At the rev-vdW-DF2 level, ordered SbGaS$_{0.5}$Se$_{2.5}$ (Cm, no. 8) (+1.5% strain along [001], no Poisson relaxation) shows a strain energy of 1.042 meV/atom and a uniaxial stress (+ tensile, − compressive) of 1.004 GPa.
According to Tersoff (force field), SiO$_2$ (P2$_1$2$_1$2$_1$, no. 19) ((001) biaxial strain, ε = -1%) has a strain energy of 0.635 meV/atom and a mean in-plane normal stress in the tension-positive convention of -0.681 GPa.
According to MACE-MPA-0 (machine-learned potential), CoNi$_2$Pd (P4/mmm, no. 123) ((001) biaxial strain, ε = +1%) has a strain energy of 1.783 meV/atom and a mean in-plane normal stress in the tension-positive convention of 2.250 GPa.
At the HSE06 hybrid DFT level, CuIr7 (Fm-3m) (-3% biaxial strain in the (001) plane, other dimensions held) shows a strain energy of 70.58 meV/atom and a mean in-plane normal stress in the tension-positive convention of -29.36 GPa.